{"compound": "tetragonal K3Si3B2O10Cl", "space_group": "I-4", "method": "r2SCAN", "net moment [μB/atom]": 0.00}
{"compound": "trigonal Lu2PClF", "space_group": "P-3m1", "method": "r2SCAN+rVV10", "net moment [μB/atom]": 0.00}
{"compound": "YAg2Tl", "space_group": "Fm-3m", "method": "r2SCAN", "net moment [μB/atom]": 0.00}
{"compound": "Li2PdTe", "space_group": "Fm-3m", "method": "r2SCAN", "net moment [μB/atom]": 0.00}
{"compound": "La5MgPdCu", "space_group": "Amm2", "method": "r2SCAN", "net moment [μB/atom]": 0.09}
{"compound": "In3P4H3", "space_group": "P63mc", "method": "HSE06", "net moment [μB/atom]": 0.00}
{"compound": "hexagonal Zr2BCl", "space_group": "P63/mmc", "method": "PBEsol", "net moment [μB/atom]": 0.00}
{"compound": "cubic SrPb", "space_group": "Pm-3m", "method": "LDA", "net moment [μB/atom]": 0.00}
{"compound": "tetragonal LiCo2Al4", "space_group": "P4/mmm", "method": "r2SCAN", "net moment [μB/atom]": 0.00}
{"compound": "hexagonal PbGe3Se4", "space_group": "P-6m2", "method": "vdW-DF3-opt2", "net moment [μB/atom]": 0.00}
{"compound": "ZnHfF6", "space_group": "P21/c", "method": "r2SCAN", "net moment [μB/atom]": 0.00}
{"compound": "δ′-LiAl3", "space_group": "Pm-3m", "method": "r2SCAN", "net moment [μB/atom]": 0.00}
{"compound": "Ca2LaN2", "space_group": "P-3m1", "method": "r2SCAN", "net moment [μB/atom]": 0.00}
{"compound": "orthorhombic LuMn2B6", "space_group": "Immm", "method": "r2SCAN", "net moment [μB/atom]": 0.00}
{"compound": "orthorhombic CdInBr3", "space_group": "Pnma", "method": "r2SCAN+rVV10", "net moment [μB/atom]": 0.00}
{"compound": "LiCaSb", "space_group": "P63mc", "method": "PBEsol", "net moment [μB/atom]": 0.00}